DFT results

r²SCAN run on diamond-cubic Ge, N substitutional next to a C substitutional, at the measured lattice, charge -1, C3v symmetry, local vibrational mode: the 2nd highest of 3, 2-fold degenerate (remark: a nearby empty level may soften the modes too much; the cell may be too small) finished: harmonic wavenumber = 562 cm-1, harmonic wavenumber (64-site cell, one k-point) = 580 cm-1, harmonic wavenumber (¹⁵N in place of ¹⁴N at the defect's N) = 545 cm-1
r²SCAN run on amorphous indium-zinc oxide (1:3 In:Zn), nearest metal to an H on metal at an O vacancy holding one H (charge -1; with two electrons trapped on metals) (remark: such values missed their lab check; a learned potential made the glass; most sites may ionize in a larger cell; some sites aren't minima in HSE06; some sites include a lasting rearrangement of the glass; most sites are probably less stable than at charge +1) finished: size of the quadrupole coupling C_Q of ⁶⁷Zn (mean over 23 sites where that is Zn) = 20.7 MHz, size of the quadrupole coupling C_Q of ⁶⁷Zn (lowest of 23 sites where that is Zn) = 11.4 MHz, size of the quadrupole coupling C_Q of ⁶⁷Zn (highest of 23 sites where that is Zn) = 33.9 MHz, scatter (1σ) of the size of the quadrupole coupling C_Q of ⁶⁷Zn (over 23 sites where that is Zn) = 5.9 MHz
ωB97M-V/C-PCM//B3LYP-D4 run on aqueous cleavage of the Si-O bond of Si(SiH3)3-OH (a cluster model of silicon) by acid hydrolysis with H3O⁺, 3 further explicit waters, etchant at 1 mol/L, associative path (remark: this method missed its lab check; rough, as its top isn't a saddle; probably too high, as the hydronium must stay beside the bond) finished: Gibbs energy barrier at 25 °C (largest rise from the reactants or any minimum reached first) = 68.3 kJ/mol, log10 of the Eyring rate per bond in s⁻¹ (25 °C, 1 mol/L of etchant) = 0.8
HSE run on Zr substituting for B in free-standing single-layer h-BN (remark: such sites, shapes and spins missed their lab check) finished: net spin moment (charge -1) = 2 μB, distance from the Zr atom to its nearest neighbour, N (charge -1) = 2.08 Å, Bader charge of the Zr atom (charge -1) = 1.18 e
r2SCAN with a full core hole run on amorphous gallium-zinc oxide (1:1 Ga:Zn), O atom (of those within 4 Å) whose 1s level changes most at an O vacancy (charge 0) (remark: such values missed their lab check; a learned potential made the glass; some sites include a lasting rearrangement of the glass) finished: onset of the O K-edge absorption (where the cross-section reaches 0.25 Mb, with 1 eV broadening, calibrated to ZnO's measured peak, mean over the 4 sites where it's bonded to 3 Ga) = 532.73 eV, onset of the O K-edge absorption (where the cross-section reaches 0.25 Mb, with 1 eV broadening, calibrated to ZnO's measured peak, mean over the 6 sites where it's bonded to 1 Ga and 2 Zn) = 531.87 eV, onset of the O K-edge absorption (where the cross-section reaches 0.25 Mb, with 1 eV broadening, calibrated to ZnO's measured peak, mean over the 5 sites where it's bonded to 1 Ga and 3 Zn) = 532.20 eV, centroid of the O K-edge absorption (over 528 to 548 eV, with 1 eV broadening, calibrated to ZnO's measured peak, mean over 32 sites) = 538.72 eV, centroid of the O K-edge absorption (over 528 to 548 eV, with 1 eV broadening, calibrated to ZnO's measured peak, lowest of 32 sites) = 538.35 eV, centroid of the O K-edge absorption (over 528 to 548 eV, with 1 eV broadening, calibrated to ZnO's measured peak, highest of 32 sites) = 539.08 eV
HSE06 on r2SCAN geometries run on amorphous gallium-zinc oxide (1:2 Ga:Zn), Zn atom (bonded to 4 O; 3.97 Å from the defect) at an O vacancy (charge 0; the missing O was bonded to 1 Ga and 2 Zn; nearest metals Zn at 1.6 Å, Zn at 1.6 Å, Ga at 1.6 Å, Zn at 3.3 Å and Zn at 3.4 Å) (remark: such values missed their lab check; a learned potential made the glass) finished: quadrupole coupling C_Q of ⁶⁷Zn = -28.9 MHz
HISS run on C-type Y2O3, Sc atom occupying an Y lattice site, on the Y site with 6 O neighbours at a mean 2.28 Å, net spin 1 μB at charge +1 and 0 μB at charge 0 (remark: the host also self-traps holes; such values missed their lab check) finished: vertical photoionization energy (hole release from charge +1) = 2.28 eV
r2SCAN with half a core hole run on amorphous indium-zinc oxide (2:1 In:Zn), O atom (of a hydroxyl; neighbours In at 2.21 Å (which has 5 O), In at 2.25 Å (6 O), In at 2.45 Å (6 O); H at 0.975 Å; 0.98 Å from the defect) at interstitial H (charge +1; as a hydroxyl; nearest metals In at 2.6 Å, In at 2.6 Å, In at 2.6 Å, In at 2.7 Å and Zn at 2.8 Å), 1 eV broadening, energy scale calibrated to ZnO's measured peak (remark: such values missed their lab check; a learned potential made the glass; includes a lasting rearrangement of the glass) finished: onset of the O K-edge absorption (where the cross-section reaches 0.25 Mb) = 532.85 eV, centroid of the O K-edge absorption (over 528 to 548 eV) = 539.76 eV, peak energy of the O K-edge absorption (1st of 3 peaks) = 536.2 eV, peak energy of the O K-edge absorption (2nd of 3 peaks) = 539.0 eV, peak energy of the O K-edge absorption (3rd of 3 peaks) = 545.7 eV
rev-vdW-DF2 run on elementary step MoF6* + B* ⟶ MoF5* + BF* on B-precovered Mo(110) at 23.2 B per nm², 1.12 nm² cell (remark: this method missed its lab check on clean surfaces' barriers; the path's real top is probably higher; only an estimate, as no saddle converged) finished: activation barrier from the separately adsorbed reactants = 0.30 eV
RPBE run on BaTiO3 (space group P4mm), tetragonal perovskite structure, in shear on (011) along [100], other stresses relaxed (remark: in r2SCAN the structure is unstable, or nearly so, even before it's strained; the structure may change to another form before the highest stress) finished: true shear stress (at 8.8% shear strain) = 5.53 GPa, true shear stress (at 9.2% shear strain) = 5.79 GPa, true shear stress (at 9.6% shear strain) = 6.06 GPa, true shear stress (at 10.1% shear strain) = 6.22 GPa, true shear stress (at 10.5% shear strain) = 6.37 GPa, true shear stress (at 11.4% shear strain) = 6.49 GPa
optB88-vdW on rev-vdW-DF2 geometries run on pristine (110) face of NiAl, ordered monolayer of the carboxylic acid C13H26O2 (R-COOH → RCOO* + ½ H2, R = dodecyl), 4.33 molecules per nm², 1 per cell (remark: not checked against measurements; noisy by about 0.05 eV) finished: work function of the uncoated surface = 4.92 eV
r²SCAN run on Ni2Al3 (space group P-3m1), vacancy-mediated Cu diffusion, on Al's site, paired with a vacancy of Al (remark: this method missed its lab check) finished: activation energy of diffusion at a fixed vacancy concentration = 1.05 eV